First-principles data

We ran DFT-r2SCAN on O at the Σ11 (113)[1-10] STGB in bcc Mo (1 solute atom per 0.99 nm²) (remark: only its sign was checked against measurements) and found that its Rice-Wang ΔW_sep per solute, no solute migration to a better surface site after cleavage (< 0 embrittling) is -1.45 eV and its change in work of separation per area, solute retained at the site exposed by cleavage is -0.24 J/m^2.
When S at the Σ13 (431)[-111] symmetric tilt grain boundary in fcc Cu (one solute atom per 0.98 nm²) is calculated with DFT-r2SCAN (remark: only its sign was checked against measurements), the Rice-Wang ΔW_sep per solute, no solute migration to a better surface site after cleavage (< 0 embrittling) is -1.48 eV and the change in work of separation per area, solute retained at the site exposed by cleavage is -0.24 J/m^2.